vacant O site in amorphous In–Al–Zn oxide (In:Al:Zn = 3:1:2), mean over sites, Fermi level at the conduction band minimum, against ½O2 by DD-PBE0 (remark: a learned potential made the glass; not checked against measurements) -> defect formation energy, q = +2 3.82 eV
TiSi2O6 in the amorphous state, reaction Si-O + H2O → Si-OH + H-O of one molecule with one Si-O bond, at one 1.64 Å bond picked for a low product, with the attacked Si bonded to 4 O, and the leaving O to 1 Si and 1 Ti at an angle of 140° to the bond by r2SCAN+rVV10 (remark: this method missed its lab check on reaction energies; a learned potential made the glass; the search is unsure in glasses with a metal) -> Δ_rE relative to the infinitely separated molecule and glass, negative if exoergic -1.13 eV
hydroxylated rutile SnO2(110) (4.7 terminal OH nm⁻², 4.7 bridging OH nm⁻²), reaction O-GaEt2* + H2O → O-GaEt(OH)* + C2H6 (co-reactant's ligand exchange; following O-H* + GaEt3 → O-GaEt2* + C2H6; the grafted Ga is bonded to one O and one OH of the surface), 1.29 nm² cell by transition-state theory on r2SCAN+rVV10 (remark: this method missed its lab check on barriers; sensitive to the slab's thickness) -> log10 of the surface reaction rate constant in s⁻¹, starting from the adsorbed state, at 300 °C 2.6, log10 of the surface reaction rate constant in s⁻¹, starting from the adsorbed state, at 400 °C 4.0
amorphous ternary oxide containing indium and gallium in a mole ratio of 1 to 2, In atom (neighbours O at 2.12, 2.14, 2.15, 2.15 and 2.18 Å; nearest metal Ga at 2.99 Å; 4.32 Å from the defect) at an O vacancy holding one H (charge 0; as H on metal; the missing O was bonded to 1 In and 2 Ga; nearest metals Ga at 1.8 Å, In at 2.2 Å, Ga at 2.3 Å, Ga at 3.3 Å and Ga at 3.7 Å) by r2SCAN (remark: a learned potential made the glass; this form is never the stable one in HSE06) -> spin-up minus spin-down s-electron count in the atomic PAW sphere 0.006 electrons, p contribution to the atom's net spin in its projector augmented-wave (PAW) sphere 0.003 electrons, on-site d spin population (PAW sphere) 0.001 electrons
zincblende indium phosphide (space group F-43m, No. 216), native P interstitial (P_i), net spin 1 μB at charge 0 and 0 μB at charge -1 by HSE06 + one-dimensional multiphonon theory (remark: such values missed their lab check badly, and real capture can be far faster) -> direct multiphonon electron capture cross-section at 300 K, charge state 0 1.6e-17 cm², direct multiphonon electron capture cross-section at 150 K, charge state 0 9.6e-19 cm², direct multiphonon electron capture cross-section at 450 K, charge state 0 3.7e-17 cm², electron capture coefficient C_n at 300 K by direct multiphonon capture, initial charge state 0 6.7e-10 cm³/s, E_σ for electron capture near 300 K, initial charge state q = 0 0.07 eV
pristine surface of amorphous InGaZnO4, C atom (in C2H6N; bonded to 3 H and N; one of 2 alike) of reacted ZrCp(NMe2)3 (split into C9H17N2Zr (on O and Zn) and C2H6N (on Ga)), coverage 0.86 per nm² by r2SCAN ΔSCF on r2SCAN+rVV10 geometries (remark: not checked against measurements; one small patch, and a learned potential made the glass; other products may be lower) -> C 1s core-level shift (CLS) referenced to C with 3 H and one N as bonded neighbors in an isolated ZrCp(NMe2)3 molecule 0.28 eV
formation of Al(C2H4)(C2H5)2 and NH3 from Al(C2H5)3 and NH2 via gas-phase abstraction by transition-state theory with Eckart tunneling on r2SCAN-D4//ωB97X-D3(BJ) (remark: in ωB97M-V at 300 °C it's limited by collisions, so only an upper bound; overstated, as the saddle lies below the reactants) -> log₁₀[k_∞(100 °C)/(cm³ molec⁻¹ s⁻¹)] -9.2, log₁₀[k_∞(200 °C)/(cm³ molec⁻¹ s⁻¹)] -9.2, log₁₀[k_∞(300 °C)/(cm³ molec⁻¹ s⁻¹)] -9.1, log₁₀[k_∞(400 °C)/(cm³ molec⁻¹ s⁻¹)] -9.1
HF attack on a Zr(OH)3-OZr(OH)3 cluster representing ZrO2 with Zr–O bond rupture in aqueous medium, 1 further explicit water, etchant at 1 mol/L, a path on which the metal first binds the new group by ωB97M-V/SMD//B3LYP-D4 (remark: this method missed its lab check; the change with temperature is unreliable; rough, as its top isn't a saddle; the metal has fewer neighbors than in many solids, so may react far more easily than its film; the metal may hold too few waters; ωB97M-V's barriers on metals are below measured ones; forms with a further bridge, which can be much lower, were left out) -> effective activation Gibbs energy at 80 °C (maximum rise above the lowest preceding minimum, reactants included) 56.4 kJ mol⁻¹, log10 of the Eyring rate constant per bond (s⁻¹) at 80 °C and 1 M etchant 4.5
β-ZrF4(100) with one ZrF4 adunit, ligand transfer F* + TiCl4 → Cl* + TiFCl3, which hands Cl to the added Zr atom (originally bonded to 6 F; already with 2 Cl in place of as many F), 1.54 nm² cell by r2SCAN+rVV10 -> zero-point energy correction to the pre-reaction adsorption energy 0.03 eV
fluorinated anatase TiO2(101), with 5.2 terminal F and 5.2 bridging F per nm², O atom (bonded to C, and to Ti of the surface) of intact adsorbed acetic acid, coverage 0.86 per nm² by HSE06 ΔSCF on r2SCAN+rVV10 geometries (remark: its lab check passed, but had no case like this) -> E_B(O 1s) (adsorbate-free surface E_vac = 0, calibrated to one experimental line) 539.17 eV, O 1s relative binding energy (substrate line set to zero) 1.64 eV
romarchite (tin monoxide), Na-vacancy pair (Na_Sn–Vac_O), charge +1 by r2SCAN (remark: such values missed their lab check, which had only other elements) -> initial-state Sn 3d core-level binding energy shift relative to the pristine crystal, averaged over 2 atoms at 4.7 Å from the defect center (higher value of 2 inequivalent site types at that distance) 0.18 eV, Sn 3d E_B(defective) − E_B(pristine) in the initial-state picture for an atom 5.4 Å from the defect centre 0.32 eV, Sn 3d E_B(defective) − E_B(pristine) in the initial-state picture for an atom 5.5 Å from the defect centre 0.27 eV
beta-Si3N4 (0001) (clean surface), Si atom (bonded to 2 H and 2 N, and to N of the surface) of intact adsorbed SiH2(NEt2)2, coverage 0.67 per nm² by PBEsol ΔSCF on r2SCAN+rVV10 geometries (remark: not checked against measurements; the surface is metastable, as it has a lower form; partly dissociated, with a bond stretched by over 18%; at best metastable, as a reacted form is lower) -> ΔE_B Si 2p3/2 relative to SiH2(NEt2)2 in the gas phase, Si with 2 H and 2 N neighbours 0.61 eV
fluorine incorporated in place of oxygen in an amorphous oxide of In, Ga and Zn in the atomic ratio 1:1:4, mean over sites by DD-PBE0 + transition-state theory with r2SCAN prefactors (remark: a learned potential made the glass; not checked against measurements; a lower hop is often missed; one hop doesn't show how mobile it is) -> log10 Γ for the lowest-barrier hop of F to another site, Γ in s⁻¹, q = +1, 100 °C -6.7, log10 Γ for the lowest-barrier hop of F to another site, Γ in s⁻¹, q = +1, 250 °C -0.9, log10 Γ for the lowest-barrier hop of F to another site, Γ in s⁻¹, q = +1, 400 °C 2.3
amorphous ternary oxide containing indium and gallium in a mole ratio of 3 to 1, O atom (bonded to 4 In; 3.31 Å from the defect) at an O vacancy (charge 0; the missing O was bonded to 4 In; nearest metals In at 1.5 Å, In at 2.2 Å, In at 2.2 Å, In at 2.5 Å and In at 3.7 Å) by r2SCAN (remark: such values missed their lab check; a learned potential made the glass) -> C_Q(¹⁷O) -3.22 MHz, η_Q 0.31
hydroxylated (-111) surface of monoclinic HfO2 with 2.3 terminal OH/nm² and 2.3 bridging OH/nm², band of the O-H stretch of OH bonded to Hf (one mode per cell) at the reacting site before the step OH* + MeSO3H → O3SMe* + H2O, 1.3 nm² cell by PBEsol -> average length of the bonds undergoing the stretching vibration 0.972 Å
amorphous ternary oxide containing indium and gallium in a mole ratio of 1 to 1, Ga atom (bonded to 4 O; 3.26 Å from the defect) at interstitial H (charge -1; as a hydroxyl; nearest metals Ga at 2.3 Å, Ga at 2.6 Å, In at 2.6 Å, Ga at 2.7 Å and In at 2.7 Å) by r2SCAN (remark: not checked against measurements; a learned potential made the glass; metals trap two of the electrons, and in HSE06 such forms are almost never as stable as charge +1; includes a lasting rearrangement of the glass; without the cell's charged background, about 0.2 eV higher per unit of positive charge; with the core hole its sign may differ) -> initial-state Ga 1s core-level binding energy shift relative to the Ga average in the defect-free film 0.22 eV, initial-state Ga 1s core-level shift (CLS) from the same atom's binding energy in the pristine structure -0.24 eV